Calculated properties

LaYAl₂O₆ [Imm2, no. 44] by revTPSS => electron effective mass 0.72 m₀
aurous bromide [I4₁/amd, no. 141] by GGA-PBE => electron effective mass 0.82 m₀
HfZrSe₄, two-dimensional structure, uniaxial strain ε_xx = +1%, x ∥ shortest lattice vector by rVV10 (remark: doubtful) => electron effective mass 0.29 m₀
Ba2LaAsO6 [Fm-3m] by GGA-PBEsol => electron effective mass 0.53 m₀